crystal & system & functional & remark & result \\
\hline
clean (110)-oriented RuAl surface & C atom (in C4O4W; bonded to O and W, and to Ru of the surface) of reacted W(CO)6 (split into C4O4W (on Al and Ru) and 2 × CO (on Ru)), surface concentration Γ = 1.00 nm⁻² & r2SCAN+rVV10 & other products may be lower & bond length C-O 1.22 Å; bond length C-W 2.16 Å; bond length C-Ru (to the surface) 1.98 Å; height above the adsorbate-free surface's top heavy atom 1.8 Å \\
initial complex formed between TaI$_{5}$ and N$_{2}$H$_{4}$ in the gas phase before protolytic cleavage to Ta(NH$_{2}$NH)I$_{4}$ and HI & singlet spin state & ωB97M-V//ωB97X-D3(BJ) & not checked against measurements & enthalpy at 298 K relative to the separated reactants -120.5 kJ/mol \\
gas-phase dissociative electron attachment e⁻ + Si(OMe)4 → Si(OMe)3⁻ + OCH3 & - & B2GP-PLYP-D3(BJ)//ωB97X-D3(BJ) & not checked against measurements & thermochemical threshold energy at 0 K 4.02 eV \\
wurtzite Al0.67Sc0.33N with Y on 8.33% of the cation sites & (0001) film at +1% biaxial strain, one quasi-random Al28Sc16Y4N48 cell, uniform polarization reversal through the layered hexagonal structure & r2SCAN+rVV10 & - & spontaneous polarization (half the charge switched along c) 94.1 μC/cm²; mean travel of the anions relative to the cations 0.925 Å; effective charge of an anion over its travel -3.07 e \\
InGaZnO$_{4}$ in the amorphous phase & O atom (bonded to 1 In, 1 Ga and 2 Zn; 3.84 Å from the defect) at interstitial H (charge -1; as a hydroxyl; nearest metals Zn at 2.3 Å, Ga at 2.5 Å, Zn at 2.8 Å, Ga at 2.9 Å and Ga at 3.2 Å) & LAK on r2SCAN geometries & such values missed their lab check; a learned potential made the glass; it may ionize in a larger cell; metals trap two of the electrons, and in HSE06 such forms are almost never as stable as charge +1; includes a lasting rearrangement of the glass & quadrupole coupling C_Q of ¹⁷O -1.72 MHz \\
model SiOCH: methylated a-SiO$_{2}$, 2.8 Si-CH$_{3}$ nm⁻², 1.4 OH nm⁻² & reaction C3H9Si* + NH3 → C3H11NSi + H* at a full inhibitor layer of (dimethylamino)trimethylsilane (bound by SiMe3(NMe2) + H* → SiC3H9* + C2H7N; 0.7 per nm²), 1.45 nm² periodic slab model & r2SCAN+rVV10 & one patch of a glass that a learned potential made; the slab may have a lower form & length of the new H-O bond in the product 0.96 Å \\
polar Pca2₁ phase of ZrO$_{2}$ with 6.25 cat.% Sc and compensating vacancies on 1.56% of O sites & biaxially strained (-2%) (001) film, single Zr$_{30}$Sc$_{2}$O$_{63}$ SQS, coherent polarization reversal through the tetragonal structure & DFT-r2SCAN & not checked against measurements & switching barrier 31.7 meV per formula unit; energy of the reversed state relative to the start, with the dopants left in place 4.9 meV per formula unit; spontaneous polarization (half the charge switched along c) 54.4 μC/cm² \\
the gas-phase addition MoO2Br2 + Si2H6 → MoO(SiH3O)(SiH3)Br2 & - & ωB97X-D3(BJ) & - & reaction entropy at 298 K and 1 bar -154.1 J/(mol K); zero-point contribution to the reaction enthalpy 9.1 kJ/mol \\